Formula; Symmetry; System; Method; Remark; Result
RbGeSbBr6; P312; -; SevenNet-0 (machine-learned potential); without LO-TO splitting; highest zone-center phonon 151 cm-1
Ti4TaRu3Cu2; R3m; -; PBEsol; -; formation energy -0.39 eV/atom
RhCu2 (0001) surface; P-3m1; 12.5 Å film; OFR2; -; density of states within about 0.2 eV of the Fermi level 0.915 states/eV per atom
ordered Ga0.5Al0.5Cl2 (001) surface; P2_1/c; 14.1 Å film; r²SCAN; -; electron affinity 2.62 eV